DFT results

LAK + defect scattering theory run on W (wolfram) (Im-3m, cubic), substitutional Ca (remark: spin-orbit coupling would change it) finished: residual resistivity increase per at.% of defects, dilute limit = 10.2 μΩ cm per at.%
DD-r²SCAN + one-dimensional multiphonon theory with HSE06 coupling run on diamond cubic Si (Fd-3m), B on Si's site next to Zn on Si's site, net spin 0 μB at charge -1 and 1 μB at charge -2 (remark: the pair isn't bound at some charges; such values missed their lab check badly, and real capture can be far faster) finished: direct multiphonon electron capture cross-section at 300 K, charge state -1 = 1.3e-16 cm²